IrLi2Br5Cl [P1, #1] by optPBE-vdW => DOS within ~0.4 eV of EF 0.704 states/eV per atom, enthalpy of mixing ΔH_mix from the R-3 end members Li2IrCl6 and Li2IrBr6 0.860 meV/atom
Nb-Pt compound Nb7Pt [R-3m, #166], point defect Pd(Pt), 1-in-4 replacement by HSE => DOS within ~0.4 eV of EF 0.615 states/eV per atom
Ta-Ru-Ni compound Ta5Ru6Ni [Immm, #71], point defect Ni(Ru)× (next to 1 Ni, 5 Ru and 7 Ta), periodic cell with 24 atoms by r2SCAN+rVV10 => DOS within ~0.4 eV of EF 0.592 states/eV per atom
ordered W0.75Mo0.25 [C2/m, #12], point defect V(W)× (site 2 of 3), periodic cell with 32 atoms by GGA-PBEsol => DOS within ~0.4 eV of EF 0.528 states/eV per atom
Ca3Pd4Sn2 [C2/m], Si substituting for Sn, 1 in 8 by HSE (remark: doubtful) => DOS within ~0.4 eV of EF 0.353 states/eV per atom
Mg-In compound MgIn8 [I4/mmm, #139], point defect Zn(Mg), 1-in-4 replacement by GGA-PBEsol (remark: doubtful) => DOS within ~0.4 eV of EF 0.463 states/eV per atom
Fe-Pd-Ni compound Fe4PdNi5 [Pmmm, #47] by r²SCAN => DOS within ~0.4 eV of EF 0.665 states/eV per atom, spin polarization near EF -55.87 %, modulus of rigidity (Hill average) 79.83 GPa, VRH Young's modulus 210.5 GPa, highest spin magnetic moment among all atomic sites 3.105 μ_B, Poisson's ratio νH in the Hill approximation 0.319
zirconium nickel silicide Zr2Ni12Si7 [P-3, #147], point defect Zn(Si) (6-fold site), 1-in-14 replacement by rVV10 (remark: doubtful: the average over energy may be far from the value at the Fermi level itself, and can even change the other way) => DOS within ~0.4 eV of EF 0.541 states/eV per atom
copper indium chromium selenide CuInCr4Se8 [I-4m2, #119] by r²SCAN => DOS within ~0.4 eV of EF 0.142 states/eV per atom, spin polarization near EF 61.99 %, highest spin magnetic moment among all atomic sites 3.120 μ_B
Ba-Au-Bi compound BaAu4Bi [F-43m, #216], point defect Ga(Au), 1-in-16 replacement by r²SCAN => DOS within ~0.4 eV of EF 0.265 states/eV per atom
Ge2SnTe4 [P-1], Bi substituting for Ge, 1 in 10 by HSEsol => DOS within ~0.4 eV of EF 0.322 states/eV per atom
Ta2Ru5Al3 [P-1], neutral Ru vacancy (site 2 of 3), 30-atom cell by GGA-PBEsol => DOS within ~0.4 eV of EF 0.444 states/eV per atom
TiTa2W5 [I4/mmm], neutral W-on-Ti antisite, 32-atom cell by GGA-PBEsol => DOS within ~0.4 eV of EF 0.706 states/eV per atom
hafnium palladium germanide HfPdGe [P31m, #157] by r²SCAN => DOS within ~0.4 eV of EF 0.351 states/eV per atom
Co-Al compound Co2Al3 [I4/mmm, #139] by GGA-PBEsol => DOS within ~0.4 eV of EF 0.445 states/eV per atom, spin polarization near EF 1.47 %, highest spin magnetic moment among all atomic sites 0.571 μ_B
Ta-Mn-Ir compound TaMnIr2 [P4/mmm, #123], point defect Nb(Ta), 1-in-8 replacement by GGA-PBEsol => DOS within ~0.4 eV of EF 0.746 states/eV per atom, spin polarization near EF -29.97 %, total magnetic moment per cell 14.36 μ_B, highest spin magnetic moment among all atomic sites 2.065 μ_B
Ca2Pt3CuGa4 [P-4m2] by r2SCAN-L => DOS within ~0.4 eV of EF 0.483 states/eV per atom
Ru-Co-Ni compound Ru4Co7Ni [P3m1, #156], point defect Cu(Ru) (site 3 of 4), dopant: Cu, 25% by r²SCAN => DOS within ~0.4 eV of EF 0.950 states/eV per atom, spin polarization near EF -26.69 %, total magnetic moment per cell 13.45 μ_B, highest spin magnetic moment among all atomic sites 1.970 μ_B
Y6As2PTe3 [P-1, #2], point defect V(Y)× (next to 2 As, 1 P and 3 Te), periodic cell with 36 atoms by HSE => DOS within ~0.4 eV of EF 0.277 states/eV per atom
AlB2-type YB2 [P6/mmm] by rev-vdW-DF2 => DOS within ~0.4 eV of EF 0.344 states/eV per atom
4Ha-tantalum(IV) selenide by BEEF-vdW => DOS within ~0.4 eV of EF 0.671 states/eV per atom
delta-Pd2Al3 [P-3m1], Pb substituting for Al (11-fold site), 1 in 27 by r2SCAN+SOC => DOS within ~0.4 eV of EF 0.226 states/eV per atom
Mo2Si5C7 [R3m] by GGA-PBEsol => DOS within ~0.4 eV of EF 0.267 states/eV per atom
Nb-Pd compound NbPd5 [C2/m, #12], point defect Pt(Pd) (site 2 of 3), dopant: Pt, 20% by optB88-vdW => DOS within ~0.4 eV of EF 0.828 states/eV per atom
barium magnesium silver germanide BaMgAgGe2 [I-4m2, #119], point defect Si(Ge), 1-in-10 replacement by GGA-PBEsol => DOS within ~0.4 eV of EF 0.282 states/eV per atom
Zr-Ir-Bi compound Zr6IrBi2 [P-62m, #189] by GGA-PBEsol => DOS within ~0.4 eV of EF 0.824 states/eV per atom
TiV5Pd2 [P-4m2], Sc substituting for Ti, 1 in 4 by GGA-PBEsol => DOS within ~0.4 eV of EF 1.170 states/eV per atom
Ta-Mn-Fe-Cd compound Ta2Mn7FeCd2 [Pm, #6] by r²SCAN => DOS within ~0.4 eV of EF 0.942 states/eV per atom, spin polarization near EF -5.40 %, highest spin magnetic moment among all atomic sites 2.202 μ_B
Ir-Cu-Al compound Ir4CuAl5 [P4/mmm, #123], point defect Fe(Cu), 1-in-4 replacement by r²SCAN => DOS within ~0.4 eV of EF 0.195 states/eV per atom, spin polarization near EF -5.66 %, total magnetic moment per cell 1.393 μ_B, highest spin magnetic moment among all atomic sites 1.698 μ_B
Ti2CSb [R-3m, #166], point defect N(C), 1-in-7 replacement by MS1 => DOS within ~0.4 eV of EF 0.794 states/eV per atom
Mg3Cu2Zn2P4 [P-3m1], neutral P vacancy (7-fold site), 33-atom cell by r2SCAN+D3(BJ)-ATM => DOS within ~0.4 eV of EF 0.143 states/eV per atom
Ti-Ru-Cu compound Ti3RuCu2 [P4/mmm, #123], point defect V(Ru)×, periodic cell with 24 atoms by HSE12 => DOS within ~0.4 eV of EF 0.475 states/eV per atom, spin polarization near EF -6.38 %, highest spin magnetic moment among all atomic sites 1.105 μ_B